First-principles data

formula	space group	system	method	remark	result
YSc<sub>2</sub>Pt<sub>9</sub>	P4/mmm, #123	-	HISS	-	mean density of states in a window of roughly ±0.4 eV centred on E<sub>F</sub> 0.507 states/eV per atom
Pb5SSe3Te	Cm	neutral Pb-on-Se antisite (site 1 of 3), 30-atom cell	HSE	-	calculated largest spacing between adjacent energy levels near the Fermi level 0.211 eV; calculated gap between the highest occupied and lowest unoccupied levels 0.000 eV
double perovskite Ba<sub>2</sub>CdTeO<sub>6</sub>	-	neutral Ba-site vacancy, 30-atom host supercell, chemical potentials taken from the elemental phases	GGA-PBEsol	-	E<sub>f</sub> 9.32 eV
Ag3Cu4	Cm	(010) surface, 5.5 Å film	HSE	doubtful: it includes the strain energy of another functional's geometry	surface formation energy 1.15 J m-2
Mg<sub>3</sub>Ga	R-3m, #166	Ge at the Ga position (site 1 of 2), substitution level 1/8	MS0	-	mean density of states in a window of roughly ±0.4 eV centred on E<sub>F</sub> 0.368 states/eV per atom
RuCo<sub>2</sub>Ni<sub>2</sub>Al<sub>5</sub>	Amm2, #38	(010) surface, 4.0 Å thick layer	PET-OMat-S (machine-learned potential)	-	surface formation energy 1.96 J m-2
LaPbSbO<sub>6</sub>	P312, #149	(11-20) surface, 8.2 Å thick layer	r2SCAN+rVV10	-	electron affinity 4.97 eV
Sr<sub>2</sub>AgCu<sub>3</sub>P<sub>4</sub>	C222, #21	Au at the Cu position (5-fold site), substitution level 1/9	r²SCAN	-	substitution energy 0.34 eV
scheelite-type calcium molybdenum oxide	-	Pd at the Ca position, substitution level 1/4	TM	doubtful: it includes the strain energy of another functional's geometry	substitution energy 8.30 eV
Cs<sub>2</sub>Li<sub>2</sub>CdHgSe<sub>4</sub>	C222, #21	-	N12	-	electron effective mass m* 0.18 m_0
Ba<sub>3</sub>In<sub>2</sub>O<sub>4</sub>S<sub>2</sub>	I4/mmm, #139	-	r²SCAN	-	E<sub>f</sub> -2.19 eV per atom
LaY<sub>2</sub>InO	P4/mmm, #123	neutral O interstitial, 30-atom supercell	r²SCAN	-	mean density of states in a window of roughly ±0.4 eV centred on E<sub>F</sub> 0.586 states/eV per atom